According to DFT (PBEsol), As1 S2 Se1 Tl3 (Cm) has a direction-averaged hole mass mh (harmonic mean) of 0.617 m₀, a Hill shear modulus of 9.58 GPa, a Young's modulus E in the Hill approximation of 25.43 GPa, a maximum phonon frequency at Γ (simulation cell) of 345.2 cm^-1, a ν (Hill average) of 0.328 and a longitudinal sound speed in the polycrystalline material of 2.240 km s⁻¹. According to DFT-LDA, Cd3 Mg3 S1 Te5 (P31m) has a direction-averaged hole mass mh (harmonic mean) of 0.268 m₀. According to r2SCAN meta-GGA, Al1 Mg1 O4 Sc1 (R3m) (remark: doubtful) has a direction-averaged hole mass mh (harmonic mean) of 2.087 m₀. At the r2SCAN+D3(BJ) level, Hf1 Pt1 S2 Se2 (Pm) shows a direction-averaged hole mass mh (harmonic mean) of 1.034 m₀.